{"formula": "In3RhCa3Ge2", "case": "thin (10-10)-oriented layer, ≈13-Å-thick layer, indices in the ordered crystal's lattice basis", "xc": "GGA-PBEsol", "workfunction [eV]": 3.22}
{"formula": "LaNi2O4", "sg": "C2/c", "case": "Y substituting for La, 1 in 4", "xc": "HSE", "remark": "doubtful: the cells may be in different spin or electronic states, so their differences needn't come from the stated change", "substitution energy [eV]": -0.74}
{"formula": "Zn2Cd3S4Te", "sg": "No. 5", "case": "Ag_Cd (site 1 of 3), 1 of 9 replaced", "xc": "r²SCAN", "remark": "doubtful", "M_tot per cell [Bohr magnetons]": 0.500, "largest local magnetic moment (spin contribution) [Bohr magnetons]": 0.104}
{"formula": "CaCdPH", "sg": "P63mc", "case": "(11-20) surface, 4.2 Å film", "xc": "r²SCAN", "surface energy σ [J/m²]": 0.69}
{"formula": "FeTa", "sg": "No. 221", "case": "Fe_Ta[0], supercell of 32 atoms, under tantalum-rich conditions", "xc": "DFT-LDA", "remark": "doubtful: it includes the strain energy of another functional's geometry", "E_form [eV]": 1.39}
{"formula": "CaGa3Al", "sg": "I4mm", "case": "neutral Ga-on-Al antisite, 25-atom cell", "xc": "DFT-LDA", "electronic density of states near the Fermi level (within about 0.4 eV) [states/eV per atom]": 0.237}
{"formula": "ZnK2Cs2Sb2", "sg": "No. 166", "case": "Ge_Sb, 1 of 8 replaced", "xc": "GGA-PBEsol", "M_tot per cell [Bohr magnetons]": 1, "largest local magnetic moment (spin contribution) [Bohr magnetons]": 0.199}
{"formula": "GeSi3C", "sg": "No. 160", "case": "Ga_Si (site 3 of 6), 1 of 18 replaced", "xc": "HSEsol", "electronic density of states near the Fermi level (within about 0.4 eV) [states/eV per atom]": 0.075}
{"formula": "Zn2Pd9Hf", "sg": "No. 123", "case": "Au_Pd (site 3 of 4), 1 of 18 replaced", "xc": "r2SCAN+rVV10", "substitution energy [eV]": -0.11}
{"formula": "AuSrP(100) surface", "sg": "No. 119", "case": "slab thickness = 4.3 Å", "xc": "TASK", "ionisation energy [eV]": 1.64}
{"formula": "AlCu4Ag2(11-20) surface", "sg": "No. 160", "case": "slab thickness = 6.8 Å", "xc": "GGA-PBEsol", "surface energy σ [J/m²]": 1.29}
{"formula": "HfTa5Mo4", "sg": "P4/mmm", "case": "(101) surface, 12.6 Å film", "xc": "r²SCAN", "workfunction [eV]": 3.73}
{"formula": "Zn4Mg3S2Se5", "sg": "No. 160", "xc": "r²SCAN", "lattice constant a [Å]": 4.026, "c-axis length [Å]": 69.44}
{"formula": "rock-salt HfN", "sg": "Fm-3m", "case": "Cl substituting for N, 1 in 27", "xc": "SCAN+rVV10", "electronic density of states near the Fermi level (within about 0.4 eV) [states/eV per atom]": 0.311}
{"formula": "Sn2InAg3(010) surface", "sg": "No. 63", "case": "slab thickness = 12.8 Å", "xc": "HSE", "theoretical band gap Eg [eV]": 0.00}
{"formula": "Mg2CaAsP", "sg": "No. 65", "xc": "TPSS", "theoretical band gap Eg [eV]": 0.30}
{"formula": "ZnCdTe2", "sg": "No. 156", "case": "Zn_i[0], 36-atom supercell, elemental reference states", "xc": "GGA-PBEsol", "E_form [eV]": 1.56}
{"formula": "AuAgFr2Cl6(100) surface", "sg": "No. 139", "case": "slab thickness = 14.5 Å", "xc": "GGA-PBEsol", "electron affinity χ [eV]": 5.15}
{"formula": "SnPb2CaTe4", "sg": "No. 10", "case": "Al_Sn, 1 of 4 replaced", "xc": "HSE", "theoretical largest Eg near the Fermi energy [eV]": 0.356, "theoretical ε(lowest unoccupied) − ε(highest occupied) [eV]": 0.000}
{"formula": "SnS2 (tin(IV) sulfide)", "sg": "No. 166", "case": "Si_Sn (site 1 of 2), 1 of 12 replaced", "xc": "SCAN+rVV10", "remark": "doubtful: it includes the strain energy of another functional's geometry", "substitution energy [eV]": -0.01}
{"formula": "Ti3CN2(100) surface", "sg": "No. 129", "case": "slab thickness = 7.5 Å", "xc": "GGA-PBEsol", "electronic density of states near the Fermi level (within about 0.2 eV) [states/eV per atom]": 0.415}
{"formula": "Cu6AgCo", "sg": "No. 123", "case": "Vac_Co[0], cell size N_atoms = 32", "xc": "r²SCAN", "average nearest-neighbor outward relaxation at the defect site [Å]": -0.031, "maximum displacement of a host atom from its unrelaxed position [Å]": 0.033}
{"formula": "FrSeO2F(010) surface", "sg": "No. 11", "case": "slab thickness = 16.5 Å", "xc": "r2SCAN+D3(BJ)-ATM", "theoretical min. direct gap [eV]": 3.892}
{"formula": "La8PtAu2", "sg": "C2/m", "xc": "GGA-PBEsol", "electronic density of states near the Fermi level (within about 0.4 eV) [states/eV per atom]": 1.050, "modulus of rigidity (Hill average) [GPa]": 16.16, "Hill-averaged Young's modulus [GPa]": 43.44, "ν_VRH": 0.344, "longitudinal wave velocity of the polycrystalline aggregate [km s⁻¹]": 2.769, "polycrystalline transverse sound velocity [km s⁻¹]": 1.350}